First-principles data

- amorphous SiO2 with 4.1 OH per nm², etch step (*O)2SiF2 + HF(g) → (*O)SiF3 + *OH (HF breaking the Si-O back bond, with a neighbouring group of the surface as the proton's relay; once the site has reacted with 1 HF), at a site where one Si atom starts bonded to F at 1.57, F at 1.57, O at 1.61, O at 1.61 Å, 1.45 nm² cell: r2SCAN+rVV10 (remark: one patch of a glass that a learned potential made; one site of one small amorphous model; the surface is metastable, as it has a lower form) lower bound on the transition state's imaginary frequency 473 cm-1
- the gas-phase reaction SnMe3(OSiH3) → SnMe2(OSiH3) + Me: ωB97M-V//PBE0-D3(BJ) bond dissociation enthalpy at 298 K 292.0 kJ/mol, Gibbs energy of reaction at 298 K and 1 bar 246 kJ/mol, Gibbs energy of reaction at 500 K and 1 bar 214 kJ/mol, Gibbs energy of reaction at 700 K and 1 bar 182 kJ/mol
- a single Ru adatom at a B step (with a triangular microfacet) of Pt(111): transition-state theory on RPBE with PBEsol's prefactor (remark: the same calculation in r2SCAN+rVV10 missed its lab check on barriers) rate per path of hopping along the step's foot (25 °C) 940 s⁻¹, rate per path of hopping along the step's foot (100 °C) 71000 s⁻¹, rate per path of hopping along the step's foot (250 °C) 9.9e+06 s⁻¹, rate per path of hopping along the step's foot (400 °C) 1.5e+08 s⁻¹
- single Bi atom on suspended single-layer 1H-NbS2 with one V_S in the top face, at the transition state for passing through: rev-vdW-DF2 height above the sheet's mid-plane -1.74 Å, Bader charge of Bi 0.72 e, Hirshfeld moment of Bi 0.00 μB, net spin moment 0 μB, shortest Bi-S distance 2.50 Å, shortest Bi-Nb distance 3.28 Å
- monoanion [SbF3(OH)]⁻ in water solution, seesaw, singlet: B3LYP-D4/C-PCM with 12 explicit outer waters mean bond length from Sb to F 2.091 Å, mean bond length from Sb to hydroxide 2.005 Å, number of hydrogen bonds donated to the outer waters 1, number of hydrogen bonds accepted from the outer waters 5
- H_O in a-InGaO (In:Ga = 1:1), charge +1, with H bonded to In at 1.76 Å, In at 1.99 Å, and 2.53 Å from the nearest O: r2SCAN meta-GGA (remark: a learned potential made the glass; this method's wavenumbers just missed their lab check) highest harmonic wavenumber of H 1748 cm-1, Bader charge of H -0.40 e
- CH2CHCHCH* + O* → CH2CHCHC* + OH* step on the (111) surface of Rh: r2SCAN+rVV10//rev-vdW-DF2 (remark: the same calculation in rev-vdW-DF2 missed its lab check; the slab's lower magnetic state isn't used) activation barrier from the separately adsorbed reactants 1.32 eV
- Mg-substituted Pbca ZrO2 (antipolar orthorhombic), Mg/(all cations) = 3.12%, compensating O vacancy site fraction = 1.56%, clamped to the polar phase's (111) plane at +3% biaxial strain, in its own lowest orientation, one quasi-random Zr31MgO63 cell: r2SCAN meta-GGA (remark: not checked against measurements; the polar phase is strongly distorted) energy relative to the polar Pca21 film 17.0 meV per formula unit
- hafnium (Hf) (P63/mmc), migration of the Hf vacancy, self-diffusion: PBEsol on r2SCAN geometries activation energy of diffusion with equilibrium vacancies 3.27 eV
- Co solute at the (11-22)[1-100] STGB in hcp Ru, substituting for Ru, 4.23 solute atoms per nm²: PBEsol + Landauer transport (remark: the same calculation in r2SCAN missed its lab check on pure metals' clean boundaries; the functionals differ widely on the added resistance; what a magnetic solute adds depends strongly on the functional; the functionals differ on the solute's moment; may not be converged; its magnetic state is unsure) specific resistance added to the clean boundary's 0.049 fΩ m², specific resistance 0.442 fΩ m², mean electron reflection probability 42.5 %, Landauer conductance per area 0.9608 ×10¹⁵ S/m²
- niobium (Nb) (Im-3m), interstitial F, in the lowest form on its migration path: RPBE (remark: the same calculation in PBEsol missed its lab check) relaxation volume 12.0 Å³
- dissociation step CCHCHCHC(ad) → CHCHCHC(ad) + C(ad) on C49-TiSi2(021) with silicon termination (unit cell with a < c < b): rev-vdW-DF2 (remark: this method missed its lab check) activation barrier from the adsorbed reactant 1.02 eV
- surface dissociation step CH3Cl* + * → CH3* + Cl* on Al/Ni-terminated NiAl(110): harmonic transition-state theory on RPBE//rev-vdW-DF2 (remark: the reactant is unbound in this method, so this means little) log10 of the forward rate constant in s⁻¹ (200 °C) 4.1, log10 of the forward rate constant in s⁻¹ (300 °C) 5.8, log10 of the forward rate constant in s⁻¹ (400 °C) 7.0
- cyclo[CH(O)CH2CH2CHCHCH]* → cyclo[CH(O)CH2CHCHCHCH]* + H* on Mo(110): harmonic transition-state theory on r2SCAN+rVV10//rev-vdW-DF2 (remark: the same calculation in rev-vdW-DF2 missed its lab check on barriers) log10 of the forward rate constant in s⁻¹ (200 °C) 11.6, log10 of the forward rate constant in s⁻¹ (300 °C) 11.8, log10 of the forward rate constant in s⁻¹ (400 °C) 12.0, log10 of the backward rate constant in s⁻¹ (300 °C, per site at unit coverages) 5.0
- cubic gallium phosphide, Cu-for-Ga substitution: r2SCAN with HSE06 band edges (remark: a charge may not be stable; less sure for a partly filled d or f shell; this method missed its lab check) transition level above valence band (0/-1) 0.22 eV, transition level below conduction band (0/-1) 2.04 eV [experiment: GaP (F-43m): defect level above the valence band 540 meV (for Cu, acceptor, Cu3+ (d8)), defect level above the valence band 0.5 eV (for Cu, acceptor, radiative Cu level, approximate)]
- amorphous indium gallium zinc oxide (In:Ga:Zn = 2:1:3 in atomic ratio) with interstitial oxygen, at a site where it rests at charge 0 as a peroxide ion, with O bonded to Zn at 1.95 Å, Zn at 1.97 Å, Zn at 2.43 Å, and O bonded to Zn at 1.95 Å, In at 2.22 Å: r2SCAN meta-GGA (remark: a learned potential made the glass; not checked against measurements, and a related check on crystals missed; one site in one model) transition level above valence band (0/-2) 0.42 eV